Computed values

compound & symmetry & theory & ionization potential [eV] \\
\hline
monoclinic Te$_5$Se(001) & P2/c & r2SCAN & 5.1 \\